Simulation summary

With r2SCAN+rVV10, we obtain for pyrochlore Sn<sub>2</sub>Ta<sub>2</sub>O<sub>7</sub> a shear modulus of elasticity of 93 GPa and a Young's modulus E of 236 GPa.
Calculations on GaCrMo<sub>2</sub>O<sub>8</sub> in No. 35 with r2SCAN+U yield a shear modulus of elasticity of 114 GPa and a Young's modulus E of 294 GPa.
With r²SCAN, we obtain for Na<sub>4</sub>PbMgIn<sub>2</sub>Se<sub>2</sub>S<sub>6</sub> in No. 10 a shear modulus of elasticity of 29 GPa and a Young's modulus E of 73 GPa.
Calculations on ScWMo<sub>2</sub> in No. 129 with PBEsol yield a shear modulus of elasticity of 82 GPa and a Young's modulus E of 208 GPa.
Calculations on Ca<sub>3</sub>In<sub>2</sub>N<sub>3</sub> in No. 139 with r²SCAN yield a shear modulus of elasticity of 43 GPa and a Young's modulus E of 108 GPa.
With r²SCAN, we obtain for RbBa<sub>4</sub>O<sub>4</sub> in No. 139 a shear modulus of elasticity of 13 GPa and a Young's modulus E of 29 GPa.
With r²SCAN, we obtain for Ge<sub>3</sub>Nb<sub>3</sub>O<sub>14</sub> in No. 2 a shear modulus of elasticity of 73 GPa and a Young's modulus E of 189 GPa.
With r2SCAN+rVV10, we obtain for BiGa<sub>2</sub>O<sub>3</sub>F<sub>3</sub> in No. 157 a shear modulus of elasticity of 44 GPa and a Young's modulus E of 112 GPa.
With r²SCAN, we obtain for Ag<sub>5</sub>Sb<sub>4</sub>O<sub>12</sub> in No. 160 a shear modulus of elasticity of 65 GPa and a Young's modulus E of 168 GPa.
With r²SCAN, we obtain for Cs6K6Ge8Ta6Si4O45 in C2 a shear modulus of elasticity of 25 GPa and a Young's modulus E of 65 GPa.
With r²SCAN, we obtain for Al<sub>2</sub>(NH)(NH<sub>2</sub>)N in No. 4 a shear modulus of elasticity of 39 GPa and a Young's modulus E of 92 GPa.
Calculations on CsPtGa<sub>2</sub> in No. 166 with r²SCAN yield a shear modulus of elasticity of 20 GPa and a Young's modulus E of 52 GPa.